Computed values

GeNi3PdSi3 (Pm), at the lattice parameters of Pt3PdGeSi3 / DFT-PBE / DOS near E_F (about ±0.2 eV): 0.323 states/eV per atom